Crystal & Theory & Remark & Calculated Tauc optical gap [eV] & Optical constant n at 633 nm \\
\hline
a-Si29Li8.7O62.3 & r2SCAN with HSE06's shift & a learned potential made the glass & 7.10 & 1.510 \\